DFT results

K3TiF6 (potassium titanium fluoride) (P-1) by r2SCAN+U -> electrons per atom (filled shells, K 3p) 6.0, band centre from the valence band top (filled shells, K 3p) -14.04 eV, electrons per atom (filled shells, Ti 3d) 2.0, band centre from the valence band top (filled shells, Ti 3d) -3.67 eV, electrons per atom (filled shells, F 2p) 5.7, band centre from the valence band top (filled shells, F 2p) -5.57 eV